DFT results

Formula & Symmetry & System & Method & Remark & ⁶⁹Ga quadrupole coupling constant [MHz] & Site spin magnetisation (Voronoi-cell integration) [electrons] \\
\hline
wurtzite GaN & P63mc & Ca on Ga's site next to Si on Ga's site, charge +1, spin 1/2, about C1 symmetry, nucleus: Ga with 4 N at 1.92 to 1.96 Å, 1.96 Å from the atom with the most spin & PBEsol on HSE06 geometries & - & 13.7 & -0.002 \\
monoclinic gallium sesquioxide & - & C_O–Ti_Ga center, charge 0, spin 1/2, on the Ga site with 6 O at a mean 2.00 Å and the O site with 3 Ga at a mean 1.87 Å, about Cs symmetry, nucleus: Ga with 4 O at 1.83 to 1.87 Å, 3.32 Å from the atom with the most spin, mean of 2 alike & DD-PBE0 on HSE06 geometries & this charge is never the stable one & 13.7 & -0.001 \\